DFT results

At the rev-vdW-DF2 level, the band of the Si-O stretch of OH bonded to Si (one mode per cell) at the reacting site after the step O-H* + Ru(EtCp)(dmpd) → O-Ru(EtCp)* + Hdmpd (dmpd = 2,4-dimethylpentadienyl) on α-cristobalite SiO2(101) with a single-silanol density of 4.9 nm⁻² (1.6 nm² cell) (remark: the product may have lower forms) shows a mean length of the stretching bonds of 1.642 Å.